{"formula": "rhombohedral SrCoTc2O6", "sg": "R3, #146", "xc": "r2SCAN+U", "density [g/cm³]": 6.27, "energy above competing phases [meV/atom]": 85}